First-principles data

FeB-type YPt
functional: r²SCAN+rVV10
ρ_calc: 10.83 g/cm^3
decomposition energy (negative if stable): -93 meV per atom
E_coh per atom: 6.55 eV atom⁻¹
total density of states (TDOS) at EF: 0.56 per eV per atom